Calculated properties

vdW-DF3-opt1 run on TaPt2Se4STe (space group Cm) (remark: doubtful: it includes the strain energy of another functional's geometry) finished: alloy formation enthalpy from the Cm parent compounds TaPt₂Se₅Te and TaPt₂S₅Te = 2.495 meV/atom